Computed values

AlN, Na<sub>Al</sub>, charge +2, spin 1, about C3v symmetry, nucleus: N with 3 Al at 1.89 to 1.92 Å and 1 Na at 2.21 Å, with the most spin, mean of 3 alike; DD-PBE0 on HSE06 geometries (remark: the ground state is unsure; may be spin-contaminated); ¹⁴N Fermi contact hyperfine constant 9.55 MHz; ¹⁴N anisotropic hyperfine constant b (A∥ = a + 2b) 18.1 MHz; quadrupolar coupling constant C<sub>Q</sub> for nitrogen-14 5.68 MHz; atomic spin population (Voronoi partitioning) 0.772 electrons
GaN, Ca<sub>Ga</sub>-Mn<sub>Ga</sub> associate, charge +1, spin 1, about Cs symmetry, nucleus: N with 1 Mn at 1.82 Å and 3 Ga at 2.02 to 2.03 Å, 1.82 Å from the atom with the most spin, mean of 2 alike; PBEsol on HSE06 geometries; ¹⁴N Fermi contact hyperfine constant -1.49 MHz; ¹⁴N anisotropic hyperfine constant b (A∥ = a + 2b) -1.23 MHz; quadrupolar coupling constant C<sub>Q</sub> for nitrogen-14 0.67 MHz; atomic spin population (Voronoi partitioning) 0.018 electrons